r²SCAN predicts that Ge2SnTe4 (space group No. 12) (biaxially strained by -1.6% in the (001) plane) has a longest distance from Te to its first shell of neighbours of 3.104 Å and a strain normal to the (001) plane of 1.662 %.

r²SCAN+D3(BJ) predicts that GaSb3S3Te3 (space group No. 6) (uniaxial [010] strain of -1.5%) has a longest distance from Te to its first shell of neighbours of 3.475 Å and a mean transverse strain of 0.513 %.